First-principles data

formula & symmetry & system & method & remark & substitutional energy [eV] \\
\hline
Cu3N & Pm-3m & Mg substituting for Cu, 1 in 24 & r2SCAN & doubtful & -0.59 \\